First-principles data

theta-Al2O3, +1% axial strain in the [010] direction by rigid-ion Morse (force field) → frequency of the lowest Γ-point optical mode (negative values denote imaginary frequencies) 178.2 cm-1
hexagonal V5Ga3Al (P6_3/mcm, no. 193) by PBE → volume per atom 14 Å^3/atom
rhombohedral Si3C (R3m, no. 160), -3% axial strain in the [0001] direction by PBEsol (remark: doubtful: the k-mesh, or the interpolation on it, may be too coarse) → volume per atom 14 Å^3/atom
orthorhombic Mo2Co3Ni3 (Pmmm, no. 47) by MACE-MPA-0 (machine-learned potential) → volume per atom 12 Å^3/atom
monoclinic NaLiW2O4 (C2/m, no. 12), +3% axial strain in the [010] direction by PBEsol → volume per atom 10 Å^3/atom
orthorhombic HfTaNb2Si8 (Imm2, no. 44) by PBE → theoretical energy gap 0.0 eV
MnPtAlSn (F-43m) by PBEsol (remark: doubtful: it includes the strain energy of another functional's geometry) → E_form 0.0 eV atom⁻¹
zinc-blende InSb (F-43m, no. 216) by r2SCAN → bulk modulus 42 GPa; vs experiment: bulk modulus = 47.4 GPa (zincblende)